Formula  System  Functional  Remark  Result
SrTe (100) (Fm3̄m) grown on MoSe₂ (0001) (P6₃/mmc)  -  r2SCAN+rVV10  -  work of separation 0.33 J/m²; shortest distance across 3.52 Å; interface dipole -0.20 eV
Sc (0001)/tugarinovite-structured MoO₂ (010)  -  r2SCAN+rVV10  this method failed its lab check  work of separation 3.93 J/m²; work of adhesion (at most twice the metal's surface energy) 3.00 J/m²; contact angle 0 degrees
TbMg (110) (Pm3̄m) grown on LaAlO₃ (110) (Pm3̄m)  -  r2SCAN+rVV10  this method failed a lab check: work of separation  work of separation 2.60 J/m²
AlP (110) (F4̄3m) covered by MgGeP₂ (110) (I4̄2d)  -  r2SCAN+rVV10 with HSE06 band edges  not checked against measurements  valence offset (film less substrate) 0.26 eV; conduction offset (film less substrate) 0.08 eV
V (110)/Mg-terminated cubic perovskite-structured KMgF₃ (001)  -  r2SCAN+rVV10 with HSE06 band edges  -  electron barrier 3.48 eV
RuAl (110)/tungsten carbide-structured MoC (101̄1)  -  r2SCAN+rVV10  -  work of separation 4.10 J/m²; work of adhesion (at most twice the metal's surface energy) 4.10 J/m²; contact angle 59 degrees; spacing 2.11 Å
Pnma SnS(100) on P4mm PbTiO3(210)  -  r2SCAN+rVV10 with HSE06 band edges  -  valence offset (film less substrate) 0.89 eV; conduction offset (film less substrate) -0.74 eV
In₀.₉Er₀.₁O₁.₅ gate dielectric on ML WS₂  -  dielectric-dependent PBE0  a learned potential made the glass; this method failed its lab check; 4f levels left out  calculated insulator gap 2.710 eV
FeAs₂ (010) (Pnnm) covered by CdGeAs₂ (101) (I4̄2d)  -  r2SCAN+rVV10 with HSE06 band edges  -  valence offset (film less substrate) 0.64 eV; conduction offset (film less substrate) -0.23 eV
WP₂ (010) (Cmc2₁) grown on MgSe₂ (100) (Pa3̄)  -  r2SCAN+rVV10  -  shortest distance across 2.34 Å; interface dipole 0.01 eV
AlN/GaN(0001) heterojunction with an interfacial Bi_N defect  2.85×10¹⁴/cm²  r2SCAN meta-GGA  -  segregation energy (from the interior of GaN) 0.01 eV; segregation energy (from the interior of AlN) -2.09 eV; partition energy (inside AlN less inside GaN) 2.10 eV
NiTe₂ contact to ML HfSe₂  -  r2SCAN+rVV10 with HSE06 band edges  this method failed a lab check: a barrier's change between two contacts, against spectra  electron barrier 0.247 eV; hole barrier 0.889 eV